Computed values

- clean RuAl(110), Cl atom (bonded to Si, and to Ru of the surface; one of 2 alike) of intact adsorbed SiH2Cl2, areal coverage of 1.00 per square nanometer: r²SCAN ΔSCF on r²SCAN+rVV10 geometries (remark: its lab check passed, but had no case like this; at best metastable, as a reacted form is lower) Cl 2p3/2 XPS peak position on a Fermi-referenced binding-energy scale calibrated with one measured line 200.63 eV
- bare Mo(110), Cl atom (in Cl3W; bonded to W, and to 2 Mo of the surface; Cl-W 2.68 Å, Cl-surface Mo 2.60 to 2.68 Å) of the adsorbed product of the step WCl4* → WCl3* + Cl* (earlier: WCl5 dissociates at its bond to Cl), coverage 0.89 per nm²: r²SCAN ΔSCF on r²SCAN+rVV10 geometries (remark: its lab check passed, but had no case like this; the product may have lower forms) Cl 2p3/2 XPS peak position on a Fermi-referenced binding-energy scale calibrated with one measured line 198.89 eV
- adsorbate-free Si(100) with buckled Si-Si dimers in a p(2×2) arrangement, Cl atom (bonded to Si of the surface) of reacted SiCl4 (split into Cl3Si (on Si) and Cl (on Si)), areal coverage of 0.85 per square nanometer: HSE06 ΔSCF on r²SCAN+rVV10 geometries (remark: its lab check passed, but had no case like this; other products may be lower) Cl 2p3/2 core-electron binding energy (CEBE) from the adsorbate-free substrate's vacuum level on a scale anchored to one measured line 203.93 eV
- am-InGaZnO4 with a surface OH concentration of 6.9 per nm², Cl atom (in Cl4HOSi2; bonded to Si; one of 4 alike) of the adsorbed product of the step O-Si(SiCl3)Cl2* + H2O → O-Si(SiCl3)Cl(OH)* + HCl (earlier: Si2Cl6 binds at O-H and loses Cl as HCl; SiCl3 = trichlorosilyl), areal coverage of 0.86 per square nanometer: PBEsol ΔSCF on r²SCAN+rVV10 geometries (remark: its lab check passed, but had no case like this; one small patch, and a learned potential made the glass; the surface is metastable, as it has a lower form; the product may have lower forms) Cl 2p3/2 core-electron binding energy (CEBE) from the adsorbate-free substrate's vacuum level on a scale anchored to one measured line 205.03 eV
- (101) surface of α-cristobalite SiO2 with a single-silanol density of 4.9 nm⁻², Cl atom (in Cl3HfMgO; bonded to Hf) of the adsorbed product of the step Mg-O-H* + HfCl4 → Mg-O-HfCl3* + HCl (earlier: MgCp2 binds at O-H and loses Cp as CpH, then H2O replaces the grafted group's Cp with OH, releasing CpH), areal coverage of 0.61 per square nanometer: r²SCAN ΔSCF on r²SCAN+rVV10 geometries (remark: its lab check passed, but had no case like this; the product may have lower forms) Cl 2p3/2 core-electron binding energy (CEBE) from the adsorbate-free substrate's vacuum level on a scale anchored to one measured line 204.87 eV
- bare NiSi(010), in the setting Pnma, whose b is the shortest axis, Cl atom (bonded to Ta, and to Ni of the surface; Cl-Ta 2.44 Å, Cl-surface Ni 2.31 Å) of intact adsorbed TaCl5, coverage 0.89 per nm²: PBEsol ΔSCF on r²SCAN+rVV10 geometries (remark: its lab check passed, but had no case like this; the thin slab distorts; the surface is metastable, as it has a lower form; at best metastable, as a reacted form is lower) Cl 2p3/2 XPS peak position on a Fermi-referenced binding-energy scale calibrated with one measured line 198.85 eV
- bare (-111) surface of monoclinic HfO2, Cl atom (bonded to Si, and to Hf of the surface) of intact adsorbed SiMe3Cl, areal coverage of 0.76 per square nanometer: r²SCAN ΔSCF on r²SCAN+rVV10 geometries (remark: its lab check passed, but had no case like this; at best metastable, as a reacted form is lower) Cl 2p3/2 core-electron binding energy (CEBE) from the adsorbate-free substrate's vacuum level on a scale anchored to one measured line 205.44 eV
- bare CoSi2(111), ending in a Si-Co-Si trilayer, Cl atom (in C2H6ClSi; bonded to Si) of reacted SiMe2Cl2 (split into C2H6ClSi (on Co) and Cl (on Co and Si)), coverage 0.91 per nm²: r²SCAN ΔSCF on r²SCAN+rVV10 geometries (remark: its lab check passed, but had no case like this; other products may be lower) Cl 2p3/2 XPS peak position on a Fermi-referenced binding-energy scale calibrated with one measured line 198.22 eV